First-principles data

Within DFT (PBEsol), Fe (space group Im-3m, no. 229) (under [110] uniaxial tensile stress) (remark: past the first instability in PBEsol) is found to have a bond length d of the most stretched Fe–Fe pair at a tensile strain of 15% of 2.627 Å, a bond length d of the most stretched Fe–Fe pair at a tensile strain of 17.5% of 2.664 Å, a bond length d of the most stretched Fe–Fe pair at a tensile strain of 20% of 2.702 Å, a bond length d of the most stretched Fe–Fe pair at a tensile strain of 22.5% of 2.740 Å, a bond length d of the most stretched Fe–Fe pair at a tensile strain of 25% of 2.780 Å and a bond length d of the most stretched Fe–Fe pair at a tensile strain of 27.5% of 2.822 Å.